r²SCAN gives O on N's site with added H near the interface of Al2O3 on Al0.25Ga0.75N(0001) (at a depth of 3.6 Å in Al$_{0.25}$Ga$_{0.75}$N, measured from interface 1 between its Ga face (0001) and Al$_2$O$_3$) (remark: one site in one model; the same calculation in HSE06 missed its lab check) an ε(+2/0) − E$_{VBM}$, Al$_{0.25}$Ga$_{0.75}$N of 1.67 eV. HISS predicts that a Ga DB (N_3 back-bonds) with added O, SiO$_2$ on polar Al$_{0.25}$Ga$_{0.75}$N, near-interface (0.6 Å inside Al$_{0.25}$Ga$_{0.75}$N from interface 1, where its (0001) metal face meets SiO$_2$) (remark: one site in one model; a metastable level in HSE06; a lower structure may be missing; the passivant also bonds to other atoms; the passivant doesn't stay bonded at the defect; the defect moves or rebonds away from this site; the same calculation in HSE06 missed its lab check) has an ε(+1/0) − E$_{VBM}$, Al$_{0.25}$Ga$_{0.75}$N of 2.17 eV. TASK predicts that an N vacancy with 2 H atoms added near the interface between Si$_3$N$_4$ and the polar faces of Al$_{0.25}$Ga$_{0.75}$N (1.4 Å inside Al$_{0.25}$Ga$_{0.75}$N from interface 1, where its (0001) metal face meets Si$_3$N$_4$) (remark: one site in one model; the passivant doesn't stay bonded at the defect; its depth differs with its charge; the same calculation in HSE06 missed its lab check) has an ε(+3/+1) − E$_{VBM}$, Al$_{0.25}$Ga$_{0.75}$N of 1.62 eV.